Computed values

* C (space group Fd-3m, #227), C knock-on, bonded to 4 C, 184-atom cell at 0 K, kicked about 3° off [100], 52° from pointing at a bonded neighbour, on a line that passes 0.2 Å from the C atom 3.5 Å ahead, one trajectory after a recoil of 32.6 eV: r²SCAN molecular dynamics number of carbon vacancies remaining 1, number of displaced atoms remaining (interstitial, off-site or antisite) 2, number of atoms relocated to another lattice site of their own species 0.00, final PKA distance d_final from its starting site 2.9 Å